Experiment gives VOF (rutile, P42/mnm) a density of 4.46 g/cm³ (directly observed density). HSE gives orthorhombic VOF (Pnma, no. 62) a unit cell dimension a of 7.091 Å, a cell parameter along the b axis of 3.238 Å, a c of 5.150 Å, a calculated density of 4.827 g/cm3, a ⟨dNN⟩ of 2.022 Å and a minimum atomic pair distance r_min of 1.996 Å.
GGA-PBEsol gives Ge substituting for Co (site 1 of 2) in Co2Si (Pnma) (1 in 16) a unit cell dimension a of 4.806 Å, a cell parameter along the b axis of 3.691 Å, a c of 7.064 Å, an avg. dopant–NN distance (13 neighbors) of 2.543 Å and a relative change in volume per atom of 1.847 %.
r²SCAN gives molybdenum at the cobalt position in Heusler FeCo2Ge (Fm-3m, no. 225) (substituted fraction x = 1/16) a unit cell dimension a of 5.732 Å, an avg. dopant–NN distance (8 neighbors) of 2.536 Å and a relative change in volume per atom of 1.477 %.
r2SCAN+rVV10 predicts that antimony at the selenium position (site 2 of 5) in trigonal Nb2Mo2S3Se5 (P3m1, no. 156) (substituted fraction x = 1/15) has a unit cell dimension a of 3.352 Å, a c of 25.43 Å, an avg. dopant–NN distance (3 neighbors) of 2.770 Å and a relative change in volume per atom of 0.757 %.
r²SCAN predicts that Se substituting for Br in LiBr (F-43m) (1 in 27) has a unit cell dimension a of 5.851 Å, an avg. dopant–NN distance (4 neighbors) of 2.581 Å and a relative change in volume per atom of 0.183 %.
r²SCAN gives CuGa2Te4 (I-42m) a unit cell dimension a of 5.751 Å, a c of 12.46 Å, a calculated density of 5.748 g/cm3, a ⟨dNN⟩ of 2.593 Å and a minimum atomic pair distance r_min of 2.580 Å.
GGA-PBEsol gives platinum at the rhodium position in tetragonal RhCo2Ni9 (P4/mmm, no. 123) (substituted fraction x = 1/4) a unit cell dimension a of 3.508 Å, a c of 10.48 Å, an avg. dopant–NN distance (12 neighbors) of 2.533 Å and a relative change in volume per atom of 0.270 %.
r²SCAN gives antimony at the cadmium position in orthorhombic ordered Cd0.5Zn0.5O (Cmmm, no. 65) (substituted fraction x = 1/8) a unit cell dimension a of 7.885 Å, a cell parameter along the b axis of 8.708 Å, a c of 3.376 Å, an avg. dopant–NN distance (4 neighbors) of 2.272 Å and a relative change in volume per atom of -0.389 %.
r²SCAN predicts that hafnium at the mercury position in stannite-type Cu2HgSiTe4 (substituted fraction x = 1/5) has a unit cell dimension a of 6.179 Å, a c of 11.81 Å, an avg. dopant–NN distance (4 neighbors) of 2.775 Å and a relative change in volume per atom of 0.681 %.
HSE predicts that Fr2RbGaF6 (Fm-3m) has a unit cell dimension a of 9.323 Å.
r²SCAN gives Zr substituting for Nb in beta-Nb2C (P-31m) (1 in 18) a unit cell dimension a of 5.446 Å, a c of 4.971 Å, an avg. dopant–NN distance (3 neighbors) of 2.268 Å and a relative change in volume per atom of 1.040 %.
r²SCAN gives mercury at the indium position (next to 3 In and 6 La) in trigonal La3Co2In4 (P3, no. 143) (substituted fraction x = 1/12) a unit cell dimension a of 7.995 Å, a c of 3.892 Å, an avg. dopant–NN distance (9 neighbors) of 3.205 Å and a relative change in volume per atom of 0.034 %.
r²SCAN predicts that tantalum at the zirconium position in trigonal Ba3Zr2PbO9 (P-3m1, no. 164) (substituted fraction x = 1/6) has a unit cell dimension a of 5.990 Å, a c of 7.346 Å, an avg. dopant–NN distance (6 neighbors) of 1.997 Å and a relative change in volume per atom of 0.626 %.
r²SCAN predicts that NiAuSn4 (P4/mmm) has a unit cell dimension a of 4.532 Å and a c of 6.635 Å.
r²SCAN gives Ba2PtGa (R3m) a unit cell dimension a of 4.517 Å and a c of 26.55 Å.
r²SCAN predicts that antimony at the magnesium position in tetragonal MgIn2GeN4 (I-42m, no. 121) (substituted fraction x = 1/4) has a unit cell dimension a of 4.917 Å, a c of 9.285 Å, an avg. dopant–NN distance (4 neighbors) of 2.295 Å and a relative change in volume per atom of 3.166 %.
HSE gives manganese at the molybdenum position in monoclinic ZnMoO4 (P2/c, no. 13) (substituted fraction x = 1/4) a unit cell dimension a of 4.667 Å, a cell parameter along the b axis of 5.716 Å, a c of 4.893 Å, an avg. dopant–NN distance (4 neighbors) of 1.867 Å and a relative change in volume per atom of -1.041 %.
r²SCAN predicts that phosphorus at the selenium position in rhombohedral Ni3InSnSe2 (R-3m, no. 166) (substituted fraction x = 1/8) has a unit cell dimension a of 5.407 Å, a c of 14.00 Å, an avg. dopant–NN distance (3 neighbors) of 2.158 Å and a relative change in volume per atom of -1.218 %.
r²SCAN predicts that ZrTa2C (Cmmm) has a unit cell dimension a of 4.839 Å, a cell parameter along the b axis of 8.731 Å, a c of 3.085 Å, a calculated density of 11.85 g/cm3, a ⟨dNN⟩ of 2.213 Å and a minimum atomic pair distance r_min of 2.144 Å.
r2SCAN+D3(BJ) predicts that antimony at the bismuth position (3-fold site) in monoclinic BiAt (C2/m, no. 12) (substituted fraction x = 1/12) has a unit cell dimension a of 15.18 Å, a cell parameter along the b axis of 4.406 Å, a c of 10.79 Å, an avg. dopant–NN distance (3 neighbors) of 2.967 Å and a relative change in volume per atom of -0.404 %.
HSE gives antimony at the lead position in orthorhombic BaPbHf2O6 (Amm2, no. 38) (substituted fraction x = 1/4) a unit cell dimension a of 8.319 Å, a cell parameter along the b axis of 5.868 Å, a c of 5.935 Å, an average distance from the dopant site to its nearest neighbor of 2.025 Å and a relative change in volume per atom of 0.144 %.
r2SCAN+rVV10 predicts that orthorhombic WMoS2Te2 (Pmm2, no. 25) has a unit cell dimension a of 3.360 Å, a cell parameter along the b axis of 13.61 Å and a c of 5.770 Å.
HSE gives tetragonal Na3GaI4 (I4/mmm, no. 139) a unit cell dimension a of 6.539 Å, a c of 13.08 Å, a calculated density of 3.839 g/cm3, a ⟨dNN⟩ of 3.248 Å and a minimum atomic pair distance r_min of 3.212 Å.
r²SCAN predicts that beryllium at the aluminum position in tetragonal Al4PAsSb2 (I-4, no. 82) (substituted fraction x = 1/16) has a unit cell dimension a of 5.841 Å, a c of 11.66 Å, an avg. dopant–NN distance (4 neighbors) of 2.383 Å and a relative change in volume per atom of -1.569 %.